DFT results

HSE06 on r²SCAN geometries gives a Ga atom (neighbours O at 1.80, 1.88 and 1.89 Å; H at 1.61 Å; nearest metal Zn at 2.88 Å; 1.61 Å from the defect) at an O vacancy holding one H (charge +1; as H on metal; the missing O was bonded to 1 In and 2 Ga; nearest metals Ga at 1.8 Å, Ga at 2.0 Å, In at 2.5 Å, In at 3.2 Å and Zn at 3.2 Å) in a-InGaZnO₄ (cooling rate 270 K/ps) (remark: such values missed their lab check; a learned potential made the glass; includes a lasting rearrangement of the glass) a ⁷¹Ga quadrupolar coupling constant C_Q of -6.7 MHz and an electric-field-gradient (EFG) asymmetry η of 0.37.